First-principles data

ZrBe3 (R-3m) / r²SCAN / formation energy -0.18 eV/atom
VNi₃P₃ (Pnma) / r²SCAN+rVV10 / formation energy -0.59 eV/atom
Bi₂Sn₂O₅ (R3̄m) / r²SCAN+rVV10 / formation energy -1.24 eV/atom
FeCoAs (P6̄2m) / r²SCAN / formation energy -0.03 eV/atom
GaRhO3 (R3c), no spin / r²SCAN+U / formation energy -1.56 eV/atom
Ba₂Mn₂Fe₇GaO₁₆ (P2) / r²SCAN+U / formation energy -2.01 eV/atom
Mn₃Co₄Ge (I4/mmm) / r²SCAN / formation energy -0.19 eV/atom
Mg6Ni18Ge8Si7 (Pm-3), no spin / r²SCAN / formation energy -0.36 eV/atom
Au₂SbSe₃ (P1̄) / r²SCAN+rVV10 / formation energy -0.11 eV/atom
KBa₂Be₂(BC₄O₁₂)(CO₃)₂ (I4̄2d) / HSE / formation energy -2.04 eV/atom
Cr2CN (C2/m) / r²SCAN / formation energy -0.29 eV/atom
BaY₂S₄ (P4̄m2) / r²SCAN+rVV10 / formation energy -2.37 eV/atom
Hf₂O₃Se (R3̄m) / r²SCAN+rVV10 / formation energy -3.00 eV/atom
HfCO₄ (P1) / r²SCAN+rVV10 / formation energy -2.58 eV/atom
ScAl2N3 (I4cm) / r²SCAN / formation energy -1.65 eV/atom
KBa₂BiFe₄O₁₀ (P6₃mc) / r²SCAN / formation energy -1.98 eV/atom
Zr₃PtB₃ (P1) / r²SCAN / formation energy -0.97 eV/atom
BaLaAgFeO5 (P4/nmm) / r²SCAN+U / formation energy -2.30 eV/atom
ferroelectric tin hypothiodiphosphate / r²SCAN / formation energy -0.41 eV/atom
Pt2Au2ZrO5 (Pm) / r²SCAN / formation energy -1.34 eV/atom
Mn₁₀Ga₃Ge₃ (P6̄2m) / GGA-PBEsol / formation energy 0.00 eV/atom
Ba₃HfO₅ (P4/ncc) / r²SCAN / formation energy -3.15 eV/atom
MgWN₂ (P2₁/m) / r²SCAN / formation energy -0.83 eV/atom
SnV₂O₅ (C2/c) / r²SCAN+U+rVV10 / formation energy -2.29 eV/atom
GeSbAsSe₅ (Pna2₁) / r²SCAN+rVV10 / formation energy -0.24 eV/atom
tin antimonide (SnSb) (P3̄m1) / r²SCAN+rVV10 / formation energy 0.02 eV/atom
ordered Ba₀.₅Ca₀.₅S (P6₃/mmc) / r²SCAN / formation energy -2.21 eV/atom
ScIrS₃ (P2₁/c) / r²SCAN+rVV10 / formation energy -1.22 eV/atom
LuIrO₄ (P2/c) / r²SCAN / formation energy -2.02 eV/atom
NbWCN (Pmm2) / r²SCAN / formation energy -0.70 eV/atom
ordered TiGe₀.₅Si₀.₅ (P2₁/m) / r²SCAN / formation energy -0.71 eV/atom
Y3BiO6 (Ia-3) / r²SCAN+rVV10 / formation energy -3.25 eV/atom